We ran r2SCANh on tetragonal Ag₈Ga₇InS₃₂Zn₁₆ (I4̄2m) and found that its magnetization M is 0.00 μB/atom.
We ran GGA-PBEsol on rhombohedral Sc₅SiTe₄ (R3̄m) and found that its magnetization M is 0.00 μB/atom.
When rhombohedral Bi₂S₂Se (R3̄m) is calculated with r2SCAN meta-GGA, the magnetization M is 0.00 μB/atom.
We ran r2SCAN meta-GGA on Hf4C2O (C2/m) and found that its magnetization M is 0.00 μB/atom.
We ran r2SCAN+rVV10 on β-C₂O₄Rb₂ and found that its magnetization M is 0.00 μB/atom.
We ran r2SCAN meta-GGA on monoclinic Ba₃Hg₈Sn₃ (C2/m) and found that its magnetization M is 0.00 μB/atom.
We ran GGA-PBEsol on Pd4Ge (P-1) and found that its magnetization M is 0.00 μB/atom.
When rhombohedral CNb₂O₂₄P₆Sn (R3) is calculated with r2SCANh, the magnetization M is 0.00 μB/atom.
When cubic AlRhY₄ (F4̄3m) is calculated with r2SCAN meta-GGA, the magnetization M is 0.00 μB/atom.
When orthorhombic GeIrY (Pnma) is calculated with r2SCAN+rVV10, the magnetization M is 0.00 μB/atom.
We ran r2SCAN meta-GGA on orthorhombic Sc₂Se (Pnma) (remark: the magnetic order is undecided) and found that its magnetization M is 0.09 μB/atom.
We ran r2SCAN meta-GGA on monoclinic GaInO₅Sn (P2/m) and found that its magnetization M is 0.00 μB/atom.
When monoclinic HgMg₂Te₃ (Cc) is calculated with r2SCAN+rVV10, the magnetization M is 0.00 μB/atom.
We ran GGA-PBEsol on orthorhombic Cu₂Y₂Zn (Immm) and found that its magnetization M is 0.00 μB/atom.
When orthorhombic As₂Cs₂Zr (Ibam) is calculated with r2SCAN meta-GGA, the magnetization M is 0.00 μB/atom.
When hexagonal DyS (P6₃/mmc) is calculated with r2SCAN meta-GGA (remark: 4f moments left out), the magnetization M is 0.00 μB/atom.